Computed values

Crystal & Symmetry & System & Theory & Longest distance from Sb to its first shell of neighbours [Å] & Strain normal to the (010) plane [%] \\
\hline
Pd$_2$InSb & Pmma, no. 51 & (010) biaxial strain, ε = +1% & PBE & 2.786 & -1.311 \\